Q: What does PBEsol give for the (100) facet of YFeB in P4/nmm (slab thickness = 8.8 Å)?
A: The E_vac − EF is 3.78 eV.

Task: estimate the BEEF-vdW result for the (001) facet of TiPt2Zn2 in C2/m (slab thickness = 4.4 Å) (remark: doubtful: it includes the strain energy of another functional's geometry).
Answer: surface formation energy 1.19 J m-2

Q: What does r2SCAN give for a neutral missing Nb atom (site 4 of 6) in TaNb6C3N4 in Cm (simulation box of 42 atoms)?
A: The N(E) within ~0.4 eV of EF is 0.377 states/eV per atom.

Task: estimate the r²SCAN+rVV10 result for a neutral As vacancy in ZnMnAsO in P4/nmm (32-atom cell).
Answer: N(E) within ~0.4 eV of EF 0.214 states/eV per atom, spin polarization ratio near the Fermi energy 31.78 % and highest spin moment of any atom 4.191 Bohr magnetons

Task: estimate the HSEsol result for LiAlP2S6 in C2/c.
Answer: computed energy band gap 3.69 eV

In the lab, VB2 (P6/mmm) shows a work function of 3.88 eV (probably effective work function, thermionic emission).
Task: estimate the LDA result for the (10-11) facet of hexagonal vanadium diboride (slab thickness = 15.6 Å).
Answer: E_vac − EF 5.03 eV

Q: What does MACE-MPA-0 (machine-learned potential) give for Pd7In3 in C2/m?
A: The E_f is -0.49 eV/atom.

Task: estimate the HSE06 result for the (0001) surface of Zn4Al in R-3m (10.9 Å film) (remark: doubtful: it includes the strain energy of another functional's geometry).
Answer: surface formation energy 0.49 J m-2

Q: What does PBEsol give for ordered Zr0.5Ti0.5Si0.25Ge0.75Te in Fmm2?
A: The average distance d_avg from Si to the 8 nearest atoms is 2.706 Å.

Q: What does r²SCAN+D3(BJ) give for a neutral Ti interstitial in Ti3InN2 in P6_3/mmc (48-atom simulation cell, with respect to the elemental phases)?
A: The E_f is 6.42 eV.

Q: What does HISS give for the (10-10) facet of Nb2CuAl3 in P6_3/mmc (slab thickness = 13.3 Å)?
A: The N(E) within ~0.2 eV of EF is 0.274 states/eV per atom.

Q: What does HSE06 give for a neutral Zr-on-Hf antisite defect (site 3 of 3) in ordered Hf0.75Zr0.25O2 in Pm (48-atom simulation cell, with respect to the elemental phases) (remark: doubtful: it includes the strain energy of another functional's geometry)?
A: The E_f is 0.05 eV.

Q: What does r2SCAN give for the (010) surface of In2PSb in P21/m (8.3 Å film)?
A: The surface formation energy is 0.44 J m-2.

Q: What does r2SCAN give for Ti2Mn2VNiAl2 in P-4m2?
A: The unit cell dimension a is 4.289 Å, the c is 6.126 Å, the mass per unit volume is 5.441 g cm⁻³, the average nearest-neighbor distance is 2.613 Å and the average distance d_avg from V to the 14 nearest atoms is 2.824 Å.

Q: What does r2SCAN give for a (001) surface slab of Ag2In (~12 Å slab cut parallel to {0001} of the hexagonal parent structure, with Ga occupying the outermost In sites)?
A: The N(E) within ~0.2 eV of EF is 0.244 states/eV per atom.

Q: What does HSE06 give for Zr2ZnIn in P4/mmm (remark: doubtful: it includes the strain energy of another functional's geometry)?
A: The E_f is -0.31 eV/atom.

Task: estimate the PBEsol result for the (100) facet of CoPd3 in I4/mmm (slab thickness = 3.8 Å).
Answer: average nearest-neighbor distance 2.511 Å, vertical distance between the film's topmost and bottommost nuclei 2.417 Å and minimum distance between any two atoms 2.477 Å

Task: estimate the r2SCAN result for Cd substituting for Ag in ScPd9Ag2 in P4/mmm (sublattice concentration 1/8).
Answer: energy of substitution -1.04 eV

Q: What does PBEsol give for the (110) facet of Y3Ag2In in P4/mmm (slab thickness = 5.1 Å)?
A: The surface formation energy is 1.10 J m-2.

Task: estimate the PBEsol+D3 result for NaLi2LaBi2 in C2/m.
Answer: computed occupied-unoccupied gap 0.129 eV

Q: What does HLE16 give for ordered AlAs0.5Sb0.5 in Pmc2_1?
A: The mh* (harmonic average over directions) is 0.276 mₑ.

Q: What does vdW-DF-cx give for S substituting for O in BaB2GeO6 in R-3 (sublattice concentration 1/24) (remark: doubtful: it includes the strain energy of another functional's geometry)?
A: The energy of substitution is 3.90 eV.

Q: What does vdW-DF-cx give for the (100) facet of Hg3STe2 in Imm2 (slab thickness = 4.5 Å)?
A: The computed energy band gap is 1.26 eV.

Q: What does HISS give for the (110) facet of Ta2Ru3IrAl2 in P4mm (slab thickness = 10.8 Å)?
A: The computed energy band gap is 0.00 eV.